- (112) HgB4As4S surface (space group #82): r2SCAN+rVV10 (remark: may be polar) surface energy γ 0.7 J m-2
- D03 Ta3W (space group Fm-3m), (331) surface: DFT (r2SCAN) surface energy γ 3.0 J m-2
- SbTe2 (space group P-3m1), (11-21) surface: r2SCAN+D4 surface energy γ 0.2 J m-2
- (101) BeSr2Sb2 surface (space group #59): r2SCAN+rVV10 surface energy γ 0.6 J m-2
- (110) AgCuPd2 surface (space group #123): r2SCAN+rVV10 surface energy γ 1.8 J m-2
- (210) spinel magnesium indium oxide surface: DFT (r2SCAN) surface energy γ 1.5 J m-2
- (40-41) Dy15AsO24 surface (space group #146): DFT (r2SCAN) surface energy γ 1.0 J m-2
- (11-20) AlBe3N3 surface (space group #160): DFT (r2SCAN) surface energy γ 2.3 J m-2
- (110) Al2GeTe surface (space group #122): r2SCAN+rVV10 surface energy γ 0.8 J m-2
- (011) W2HfO6 surface (space group #62): DFT (r2SCAN) surface energy γ 1.4 J m-2
- (010) LuLaB2O6 surface (space group #14): DFT (r2SCAN) surface energy γ 0.7 J m-2
- (100) La2NSeF surface (space group #11): DFT (r2SCAN) surface energy γ 0.5 J m-2
- (22-1) vanadium dioxide surface (space group #14): DFT (r2SCAN) surface energy γ 0.7 J m-2
- (100) Ba4Sb2Te surface (space group #9): r2SCAN+rVV10 (remark: may be polar) surface energy γ 0.7 J m-2
- (061) PtCo surface (space group #63): DFT (r2SCAN) surface energy γ 2.0 J m-2
- (110) tetragonal lithium metaborate surface: DFT (r2SCAN) surface energy γ 0.9 J m-2